First-principles data

At the r2SCAN+rVV10 level, SiMe3F adsorbed on bare Ir(111) (molecular adsorption, coverage 0.98 nm⁻²) shows a shortest adsorbate–surface F–Ir distance of 2.58 Å and a maximum adsorption-induced Si–F bond length change of 0.024 Å.